Simulation summary

compound	space group	case	method	remark	result
4H-SiC	P63mc	Ru migration by the interstitial mechanism, path: the lowest for long-range travel within one plane, charge 0	HSE06	a rival form or path lies close; not checked against measurements	migration volume ΔV_m = ∂E_m/∂P 4.2 Å³; biaxial strain sensitivity of the activation energy for migration, (001) plane, tension positive -290 meV/%; lower limit over orientations of the slope of hopping barrier versus tensile strain, uniaxial loading along [100] -205 meV/%; max. dE_m/dε over orientations (uniaxial stress ∥ [100], tensile ε > 0) 35 meV/%
bixbyite In2O3	Ia-3	Ga migration by the interstitial mechanism, path: the lowest for long-range travel, charge +3	PBEsol	a rival form or path lies close; not checked against measurements	migration volume ΔV_m = ∂E_m/∂P -3.7 Å³; rate of change of the diffusion barrier with equibiaxial tensile strain in the (001) plane, lowest value over orientations -31 meV/%; highest slope of migration energy vs. tensile biaxial strain in the (001) plane among hop orientations 87 meV/%; lower limit over orientations of the slope of hopping barrier versus tensile strain, uniaxial loading along [110] -51 meV/%; max. dE_m/dε over orientations (uniaxial stress ∥ [110], tensile ε > 0) 100 meV/%
monoclinic HfZrO4	Pc	Ti interstitial migration, an ordered alloy, path: the lowest for long-range travel along one line, charge +2	r2SCAN	depends on the cell's size; a change of spin could lower the barrier; a rival form or path lies close; not checked against measurements	migration volume ΔV_m = ∂E_m/∂P 2.9 Å³
wurtzite AlN	P63mc	Hf migration by the interstitial mechanism, path: the lowest for long-range travel within one plane, charge +2	r2SCAN	a rival form or path lies close; not checked against measurements	migration volume ΔV_m = ∂E_m/∂P -0.2 Å³; biaxial strain sensitivity of the activation energy for migration, (001) plane, tension positive -83 meV/%; lower limit over orientations of the slope of hopping barrier versus tensile strain, uniaxial loading along [100] -78 meV/%; max. dE_m/dε over orientations (uniaxial stress ∥ [100], tensile ε > 0) 42 meV/%
Ge	-	Ag interstitial migration, path: the lowest for long-range travel, charge +1	r2SCAN	this method missed its lab check	migration volume ΔV_m = ∂E_m/∂P 3.3 Å³; biaxial strain sensitivity of the activation energy for migration, (001) plane, tension positive -19 meV/%; lower limit over orientations of the slope of hopping barrier versus tensile strain, uniaxial loading along [110] -25 meV/%; max. dE_m/dε over orientations (uniaxial stress ∥ [110], tensile ε > 0) 6 meV/%
sapphire (Al2O3)	-	F interstitial migration, path: the lowest for long-range travel within one plane, charge +1	HSE06	a rival form or path lies close; not checked against measurements	migration volume ΔV_m = ∂E_m/∂P -1.3 Å³; biaxial strain sensitivity of the activation energy for migration, (001) plane, tension positive 54 meV/%; lower limit over orientations of the slope of hopping barrier versus tensile strain, uniaxial loading along [100] -33 meV/%; max. dE_m/dε over orientations (uniaxial stress ∥ [100], tensile ε > 0) 61 meV/%
zinc-blende GaAs	F-43m	B migration by the interstitial mechanism, path: the lowest for long-range travel, charge +1	HSE06	a rival form or path lies close; the same calculation in r2SCAN missed its lab check	migration volume ΔV_m = ∂E_m/∂P 1.8 Å³; rate of change of the diffusion barrier with equibiaxial tensile strain in the (001) plane, lowest value over orientations -51 meV/%; highest slope of migration energy vs. tensile biaxial strain in the (001) plane among hop orientations 74 meV/%; lower limit over orientations of the slope of hopping barrier versus tensile strain, uniaxial loading along [110] -66 meV/%; max. dE_m/dε over orientations (uniaxial stress ∥ [110], tensile ε > 0) 52 meV/%
monoclinic HfO2	P21/c	In migration by the interstitial mechanism, path: the lowest for long-range travel within one plane, charge +1	r2SCAN	a rival form or path lies close; not checked against measurements	migration volume ΔV_m = ∂E_m/∂P 5.9 Å³; biaxial strain sensitivity of the activation energy for migration, (001) plane, tension positive -139 meV/%; strain sensitivity of the diffusion (migration) barrier, ∂E_m/∂ε, uniaxial stress along [100], tension positive -62 meV/%
β-Ga2O3	C2/m	vacancy-mediated F diffusion on the O sublattice, path: the lowest for long-range travel along one line, charge +3	r2SCAN	the pair may not be bound; a rival form or path lies close; not checked against measurements	migration volume ΔV_m = ∂E_m/∂P -3.1 Å³; biaxial strain sensitivity of the activation energy for migration, (001) plane, tension positive 83 meV/%; strain sensitivity of the diffusion (migration) barrier, ∂E_m/∂ε, uniaxial stress along [100], tension positive 115 meV/%
Si	-	O interstitial migration, path: the lowest for long-range travel, charge 0	r2SCAN	a doubtful electronic state; a loosely converged saddle; this method missed its lab check	migration volume ΔV_m = ∂E_m/∂P -6.9 Å³; rate of change of the diffusion barrier with equibiaxial tensile strain in the (001) plane, lowest value over orientations 26 meV/%; highest slope of migration energy vs. tensile biaxial strain in the (001) plane among hop orientations 106 meV/%; lower limit over orientations of the slope of hopping barrier versus tensile strain, uniaxial loading along [110] 12 meV/%; max. dE_m/dε over orientations (uniaxial stress ∥ [110], tensile ε > 0) 70 meV/%
MnP-type NiSi	Pnma	Mo migration by the vacancy mechanism, path: the lowest for long-range travel along one line, on Ni's site, paired with a vacancy of Ni	PBEsol	a rival form or path lies close; not checked against measurements	migration volume ΔV_m = ∂E_m/∂P 9.4 Å³; biaxial strain sensitivity of the activation energy for migration, (001) plane, tension positive 0 meV/%; strain sensitivity of the diffusion (migration) barrier, ∂E_m/∂ε, uniaxial stress along [100], tension positive 18 meV/%
hcp Ru	P63/mmc	W migration by the vacancy mechanism, path: the lowest for long-range travel, on Ru's site, paired with a vacancy of Ru	r2SCAN	a rival form or path lies close; the same calculation in PBEsol missed its lab check	migration volume ΔV_m = ∂E_m/∂P 2.9 Å³; biaxial strain sensitivity of the activation energy for migration, (001) plane, tension positive -81 meV/%; lower limit over orientations of the slope of hopping barrier versus tensile strain, uniaxial loading along [100] -61 meV/%; max. dE_m/dε over orientations (uniaxial stress ∥ [100], tensile ε > 0) 25 meV/%
Nb	-	vacancy-mediated Zn diffusion on the Nb sublattice, path: the lowest for long-range travel	RPBE	an unconfirmed saddle; the same calculation in PBEsol missed its lab check	migration volume ΔV_m = ∂E_m/∂P 2.2 Å³; rate of change of the diffusion barrier with equibiaxial tensile strain in the (110) plane, lowest value over orientations -55 meV/%; highest slope of migration energy vs. tensile biaxial strain in the (110) plane among hop orientations 32 meV/%; strain sensitivity of the diffusion (migration) barrier, ∂E_m/∂ε, uniaxial stress along [100], tension positive -7 meV/%
ZnO	-	N interstitial migration, path: the lowest for long-range travel, charge +1	r2SCAN	a rival form or path lies close; not checked against measurements	migration volume ΔV_m = ∂E_m/∂P -3.6 Å³
wurtzite GaN	P63mc	Pd migration by the interstitial mechanism, path: the lowest for long-range travel within one plane, charge +2	r2SCAN	a change of spin could lower the barrier; a rival form or path lies close; not checked against measurements	migration volume ΔV_m = ∂E_m/∂P 3.3 Å³